HSE06 predicts that a neutral Si-on-Ge antisite defect (site 1 of 4) in Sn7Ge4Si (P3m1, no. 156) (supercell size: 36 atoms, reference: pure elements) (remark: doubtful: it includes the strain energy of another functional's geometry) has a ΔE_f of 0.29 eV. r²SCAN gives a neutral Fe-on-Al antisite defect in Al2PdIr2FeTi2 (P-4m2, no. 115) (calculated in a cell of 32 atoms) a density of electronic states g(E) within roughly 0.4 eV on either side of the Fermi level of 0.468 states/eV per atom, a spin polarization ratio near the Fermi energy of 12.35 %, a total magnetic moment per cell of 7.789 μ_B and a maximum local spin moment of 3.313 μ_B. HSE06 predicts that the (010) surface of Sc6Zn5Sn (Cmmm) (21.3 Å film) has a density of electronic states g(E) within roughly 0.2 eV on either side of the Fermi level of 0.686 states/eV per atom. r²SCAN predicts that the B3PAsSb (010) surface (Cm, no. 8) (8.5 Å thick film) has a mean nearest-neighbour distance of 2.002 Å, an extent of the slab's atomic coordinates along the surface normal of 7.501 Å and a min. internuclear distance of 1.901 Å. v2-sregTM gives a neutral O vacancy (next to 1 Ca and 1 Sn) in Sn2CaBa3O9 (P-3m1, no. 164) (calculated in a cell of 30 atoms) a density of electronic states g(E) within roughly 0.4 eV on either side of the Fermi level of 0.631 states/eV per atom. r²SCAN gives Hf2NbCN2 (I4mm) a volume per atom of 11.6 Å3/atom. PBEsol predicts that the InAg3Ca (100) surface (I4mm, no. 107) (10.3 Å thick film) has an E_surf of 0.82 J/m^2. HISS gives the (11-20) surface of BaMgBiH (P3m1) (4.8 Å film) a calculated band gap of 1.63 eV. vdW-DF3-opt1 predicts that Nb2Te (P4/nmm, no. 129) has a density of electronic states g(E) within roughly 0.4 eV on either side of the Fermi level of 0.696 states/eV per atom. r²SCAN predicts that the GaCoZr2 (010) surface (P21/m, no. 11) (3.7 Å thick film) has a work function of 3.91 eV. AM05 gives SrTeO3 (P21/c) a calculated largest gap near E_F of 3.732 eV and a calculated energy separation between the highest filled and lowest empty states of 3.732 eV. r²SCAN+D3(BJ) gives Al on the Zn site (site 1 of 4) in ZnMgSe2 (Cm, no. 8) (1-in-8 replacement) (remark: doubtful) a substitution energy of 1.22 eV.